Calculated properties

Q: What does HISS give for a Ba₄In₂O(001) slab (space group I4₁/amd) (15.2-Å-thick slab)?
A: The calculated band gap is 0.0 eV.

Q: What does PBEsol give for a Ga-on-Zn substitution (GaZn) (next to 7 Ag, 2 Au and 3 Zn) in Au₂Ag₅Zn₄ (space group C2/m) (1 of 12 replaced)?
A: The density of states within about 0.4 eV of the Fermi level is 0.231 states/eV per atom.

Task: estimate the HSE06 result for TaNb3As2P2 (space group C2).
Answer: density of states within about 0.4 eV of the Fermi level 0.160 states/eV per atom

Q: What does HSE06 give for Bi substituting for Te in TeO2 (space group C2/c) (1 in 8)?
A: The calculated widest gap near the Fermi level is 3.545 eV and the calculated gap between filled and empty levels is 0.000 eV.
When undoped TeO2 (amorphous) is measured, the optical gap is 3.79 eV (UV optical absorption).

Q: What does HSE06 give for an Ag-on-Pt substitution (AgPt) (next to 12 Pt) in Ru₂Pt₃ (space group R-3m) (1 of 21 replaced) (remark: doubtful: it includes the strain energy of another functional's geometry)?
A: The substitution energy is 0.3 eV.

Q: What does HSEsol+SOC give for an O-on-S substitution (OS) in 1T-TaS₂ (space group P-3m1) (x_O = 12.5%)?
A: The density of states within about 0.4 eV of the Fermi level is 0.356 states/eV per atom.

Q: What does r2SCAN-L give for a sheet of Ga4Se3S (space group C2/m) (3 layers) (remark: doubtful)?
A: The electron affinity is 3.7 eV.

Q: What does r²SCAN give for a FePt₂Zn(110) slab (space group P4/mmm) (3.9-Å-thick slab) (remark: doubtful)?
A: The spin polarisation near the Fermi level is -51.00 %.

Task: estimate the PBEsol result for Hf₁₀NiPd (space group C2/m) (remark: doubtful: the cell and its end members may not have kept one structure).
Answer: energy of mixing from Hf5Pd and Hf5Ni in the Cmmm structure 6.911 meV/atom

Task: estimate the TASK result for a C-on-N substitution (CN) in CsH₂N (space group P1) (1 of 8 replaced).
Answer: net spin moment of the cell 0.998 μB and largest spin moment on one atom 0.452 μB

Task: estimate the PBEsol result for neutral Ag on the Cu site (AgCu) (site 1 of 3) in CaAg₂Cu₉ (space group C2/m) (36-atom supercell, referenced to the pure elements).
Answer: defect formation energy 0.4 eV

Q: What does TASK give for the neutral O vacancy (VO) (5-fold site) in murdochite-type Mg₆MnO₈ (30-atom supercell)?
A: The net spin moment of the cell is 6 μB and the largest spin moment on one atom is 3.472 μB.

Q: What does HSEsol give for an In₅NP₂Sb₂(11-20) slab (space group R3m) (4.2-Å-thick slab) (remark: doubtful: this k-mesh is coarse for a metal)?
A: The ionization potential is 5.7 eV.

Task: estimate the vdW-DF result for Ag4Cu (space group C2/c).
Answer: density of states within about 0.2 eV of the Fermi level 0.251 states/eV per atom

Task: estimate the PBEsol+DMFT result for a Cu-on-Ir substitution (CuIr) in Mn₂IrCo₂PtAl₂ (space group P-4m2) (1 of 4 replaced).
Answer: largest lasting moment of a d shell in the paramagnet 3.542 μB and largest instantaneous moment of a d shell 3.700 μB

Task: estimate the HSE06 result for Ba₂NbN₃ (space group C2/c).
Answer: energy of formation -1.1 eV per atom

Task: estimate the HSE06 result for a neutral Ag-on-P antisite in NaAg2PS4 (space group I-42m) (32-atom cell).
Answer: calculated widest gap near the Fermi level 1.579 eV and calculated gap between filled and empty levels 0.000 eV

Task: estimate the PBEsol result for a Ta-on-Nb substitution (Ta(Nb)) (site 3 of 3) in Nb₃WV₂C₆ (space group Pm) (1 of 6 replaced).
Answer: substitution energy -0.1 eV

Q: What does r²SCAN give for the neutral Sr vacancy (VSr) in BaSrPt (space group P3m1) (27-atom supercell, referenced to the pure elements)?
A: The defect formation energy is 2.5 eV.

Task: estimate the HSE06 result for a Mo-on-Cr substitution (MoCr) in BaCrO₄ (space group I4₁/a) (1 of 10 replaced).
Answer: calculated widest gap near the Fermi level 4.259 eV and calculated gap between filled and empty levels 4.259 eV
When undoped BaCrO4 (Pnma) is measured, the band gap is 2.6 eV.

Q: What does PBEsol give for a film with its surfaces parallel to the (001) planes of Mg₂Pd₂Ga₃ (film thickness ~12 Å, plane indexed on the ordered lattice, In replacing the outermost Ga atoms)?
A: The mean distance to the nearest neighbour is 2.611 Å, the height between the outermost atoms is 11.96 Å and the distance from a replaced site to the nearest atom of the rest of the film is 2.787 Å.

Q: What does r²SCAN give for a neutral interstitial B atom (Bᵢ) in CrSn₄Se₈ (space group R-3m) (26-atom supercell)?
A: The density of states within about 0.4 eV of the Fermi level is 0.281 states/eV per atom, the spin polarisation near the Fermi level is 23.13 %, the net spin moment of the cell is 6.599 μB and the largest spin moment on one atom is 3.409 μB.

Task: estimate the r²SCAN result for a P-on-O substitution (PO) (site 2 of 2) in Ba₂Ir₃O₉ (space group I23) (1 of 18 replaced).
Answer: mean distance from the doped site to its 2 nearest neighbours 1.958 Å and change in volume per atom 0.108 %

Q: What does r2SCAN+rVV10 give for BaPd₂Al₅ (space group Immm)?
A: The density of states within about 0.2 eV of the Fermi level is 0.310 states/eV per atom.